First-principles data

At the LAK on r2SCAN geometries level, a Ga atom (bonded to 4 O; 3.39 Å from the defect) at an O vacancy (charge +2; the missing O was bonded to 1 In, 1 Ga and 1 Zn; nearest metals Zn at 2.3 Å, Ga at 2.7 Å, In at 3.0 Å, In at 3.1 Å and Ga at 3.4 Å) in non-crystalline In–Ga–Zn oxide with [In]:[Ga]:[Zn] = 2:1:2 (remark: such values missed their lab check; a learned potential made the glass) shows a quadrupole coupling C_Q of ⁷¹Ga of 18.4 MHz.

According to HSE06, Au2Nb [P6/mmm, hexagonal] (at the r2SCAN equilibrium geometry) (remark: the lattice has imaginary phonons at 295 K in one or more functionals) has a mean Fermi velocity of 8.98 ×10⁵ m/s.

At the transition-state theory on r2SCAN-D4//PBE0-D3(BJ) level, the gas-phase reaction In(iPr-amd)3 + H2O → In(OH)(iPr-amd)2 + HiPr-amd (iPr-amd: N,N'-diisopropylacetamidinato) (remark: not checked against measurements; the saddle lies below the separated products; the barrier from the reactants' complex may be much higher) shows a log10 of the rate per molecule in s⁻¹ under 100 Pa of the co-reactant (200 °C) of 1.7, a log10 of the rate per molecule in s⁻¹ under 100 Pa of the co-reactant (300 °C) of 1.7 and a log10 of the rate per molecule in s⁻¹ under 100 Pa of the co-reactant (400 °C) of 1.7.

At the ωB97M(2)//PBE0-D3(BJ) level, the gas-phase reaction Al(CH3CH(CH2)CH3)2(iPr-amd) → Al(CH3CH(CH2)CH3)(iPr-amd)(CH3) + CH3CHCH2 (iPr-amd: N,N'-diisopropylacetamidinate) (remark: the same calculation in ωB97M-V missed its lab check on main-group barriers) shows an activation enthalpy at 298 K (one step) of 240.2 kJ/mol.

At the rev-vdW-DF2 level, PH3 on Mo(110) with one threefold-hollow O per two surface Mo atoms in a (2×1) arrangement (adsorbed without dissociation, 0.89/nm²) shows a shortest bond from adsorbate P to surface Mo of 2.51 Å.

At the HSE06 level, interstitial Ni in 4H-SiC [P63mc] (in its lowest form at each charge) (remark: not checked against measurements) shows a relaxation volume (charge +1, Fermi level at the valence band top) of 9.4 Å³, a relaxation volume (charge +1, Fermi level at the conduction band bottom) of 9.8 Å³, a slope of the formation energy with tensile biaxial strain in the (001) plane (charge +1, Fermi level at the valence band top) of -282 meV/%, a slope of the formation energy with tensile strain under uniaxial stress along [100] (charge +1, Fermi level at the valence band top, minimum over orientations) of -116 meV/% and a slope of the formation energy with tensile strain under uniaxial stress along [100] (charge +1, Fermi level at the valence band top, maximum over orientations) of -102 meV/%.

At the PBEsol level, Hf0.5Zr0.5O2 in the monoclinic P21/c phase with cation-site fractions of 12.5% Y and 6.25% Ge and a compensating O-site vacancy fraction of 3.12% (no applied stress, one SQS realization with cell contents Hf13Zr13Y4Ge2O62) (remark: not checked against measurements) shows an energy relative to the polar Pca21 phase of -29.4 meV per formula unit.

According to rev-vdW-DF2//r2SCAN+rVV10, the etch step F2(g) → F (on a further Si and a further Si) + F (on a further Si), with the surface's Si-Si parted (the first reaction of F2 near the C-Si back bond of (*Si)CF3; once the site has reacted with 2 F2; C in place of the reacting Si atom) on (2×1)-reconstructed Si(100) surface with each dimer atom capped by a single F (simulation box with 1.18 nm² in-plane area) (remark: r2SCAN+rVV10 missed its lab check on barriers; another bond may react more easily; the saddle may be that of another motion) has an activation barrier (from the adsorbed state) of 0.08 eV, a transition-state energy (relative to the separated reactants) of -0.03 eV, a reverse barrier of 5.39 eV and an overall barrier (largest rise from any state to a later one) of 0.08 eV.

According to HSE06 on r2SCAN+rVV10 geometries, scandium-doped HfO2 in the polar Pca2_1 phase, Sc on 6.25% of cation sites with compensating V_O on 1.56% of O sites ((001) film with ε_xx = ε_yy = -3% in the film plane, one Hf30Sc2O63 SQS supercell, all polar units switched together via the tetragonal phase) has a calculated band gap (at the transition state) of 5.68 eV.

At the PBEsol + Landauer transport level, the Σ13 (431)[-111] symmetric tilt grain boundary in CsCl-type IrAl (remark: the same calculation in r2SCAN missed its lab check on pure metals' clean boundaries; may not be converged) shows a specific resistance of 9.02 fΩ m², a mean electron reflection probability of 74.7 % and a Landauer conductance per area of 0.08279 ×10¹⁵ S/m².

According to LAK on r2SCAN geometries, the O atom (of those within 4 Å) whose 1s level changes most at interstitial H (charge -1) in amorphous In-Zn mixed oxide with a molar In-to-Zn ratio of 1:5 (remark: such values missed their lab check; a learned potential made the glass; most sites probably have a lower form) has a size of the quadrupole coupling C_Q of ¹⁷O (mean over 8 sites) of 2.82 MHz, a size of the quadrupole coupling C_Q of ¹⁷O (lowest of 8 sites) of 1.81 MHz, a size of the quadrupole coupling C_Q of ¹⁷O (highest of 8 sites) of 5.13 MHz and a scatter (1σ) of the size of the quadrupole coupling C_Q of ¹⁷O (over 8 sites) of 1.06 MHz.

According to rev-vdW-DF2, a 3-layer stack of WSe2 in AbA CaC AcA stacking (sites lettered from the bottom, anions in capitals) (remark: not checked against measurements) has a calculated band gap of 1.15 eV.

According to PBEsol (partly with r2SCAN force constants) + T-matrix and Boltzmann transport, iron at an interstitial site (Fe_i) in rock-salt magnesium oxide (defect density 1e20 cm-3, +2 charge state, 4 unpaired spins, electron-phonon scattering not included) (remark: the same calculation in r2SCAN missed its lab check on dopants that give free carriers; the defect's scattering is probably a little low; leaves out scattering by the defect's spin or reorientation) has a reduction of the lattice thermal conductivity at 300 K of 43 % and an added thermal resistivity at 300 K of 14 m K/kW.

According to a collision-limit estimate on r2SCAN-D4//PBE0-D3(BJ) with Lindemann falloff, the gas-phase reaction Pt(CH2CHCH2)2 → Pt(CH2CHCH2) + CH2CHCH2 (remark: not checked against measurements) has a log10 of an upper bound on the rate constant in s⁻¹ (300 °C, in 100 Pa of N2) of -12.8.

At the r2SCAN+rVV10 level, Ga vacancy (V_Ga) in an unsupported GaTe monolayer (remark: such values missed their lab check) shows a transition level above valence band (+1/0) of -0.14 eV, a transition level below conduction band (+1/0) of 1.98 eV, a transition level relative to the vacuum level (+1/0) of -5.67 eV, a transition level above valence band (0/-1) of 0.68 eV, a transition level below conduction band (0/-1) of 1.17 eV and a transition level relative to the vacuum level (0/-1) of -4.86 eV.

According to r2SCAN+rVV10 with PBEsol's Born charges and ε∞, Ruddlesden-Popper Sr4Ti3O10 (stress-free, space group Cmce, the ideal Ruddlesden-Popper cell's axes a ≤ b, single domain at 0 K and fixed strain) (remark: this method missed its lab check; functionals disagree over twofold along one direction; the soft mode is very sensitive to the pseudopotentials; its symmetry isn't settled) has a static permittivity along a of 259, a static permittivity along b of 259 and a static permittivity along c of 37.8.